Rb4Ta3SbO12 (space group Pm); r2SCAN meta-GGA; theoretical density 7.59 g/cm^3; cohesion energy 5.71 eV/atom
BaZr2SnO6 (space group R3m); r2SCAN+rVV10, averaged at 300 K; average hole effective mass 1.26 m_e
Be2Zn2P3 (space group I-4m2); DFT (PBEsol); electron-phonon resistivity at 300 K 48.1 μΩ-cm
ReAlSi (space group Pnma); r2SCAN meta-GGA; theoretical density 9.93 g/cm^3; E_compound − E_competing phases 45 meV/atom; cohesion energy 5.75 eV/atom
MgHgPO4 (space group P-1); r2SCAN+rVV10; net magnetic moment μ 0.00 Bohr magnetons per atom
Cs3RhClF5 (space group P21/m); HSE06 hybrid DFT; calculated Eg (direct) 4.26 eV
Hg3GaSn2F9 (space group P-1); r2SCAN with independent particles and HSE06's gap, where absorption reaches 1 per μm (remark: by direct transitions alone, 0.51 eV above the indirect gap); photon energy at α = 1 × 10⁴ cm⁻¹ 2.64 eV
chalcopyrite CaGeN2; r2SCAN, at 300 K with vibrations; phonon-corrected volume V at 300 K from the r2SCAN meta-GGA 13.30 Å3/atom